Simulation summary

PET-OMAD-S+D3(BJ) (machine-learned potential) gives Al2GaIn2As5 (R3m) a B_0 of 65 GPa.

LDA predicts that a freestanding sheet of 1T-hafnium disulfide (1-layer-thick film) has a calculated energy band gap of 1.04 eV. Measurements on bulk HfS2 (P-3m1) find a band gap of 2.0 eV (indirect).

PBE predicts that a t-hafnia(100) slab (thickness t = 7.2 Å) has an electron affinity of 2.09 eV. As measured, HfO2 (phase not stated) has an electron affinity of 2.7 eV.

r2SCAN gives AlRe3 (Cmcm) a D(E) averaged from about 0.4 eV below to about 0.4 eV above E_F of 0.633 states/eV per atom.

LDA gives AlMo (P2/m) a D(E) averaged from about 0.4 eV below to about 0.4 eV above E_F of 0.648 states/eV per atom.

PET-OMat-S (machine-learned potential) predicts that PtWTe4 (P21/m) (remark: doubtful: it includes the strain energy of another functional's geometry) has an E_f of -0.15 eV/atom.

PBE+D3(BJ) gives a neutral As monovacancy in AlGa3P3As (R3m) (32-atom simulation cell, with respect to the elemental phases) (remark: doubtful: it includes the strain energy of another functional's geometry) a formation energy of 3.57 eV.

PBEsol gives PtCuS2 (P4/mmm) a volume of 14.9 A^3/atom.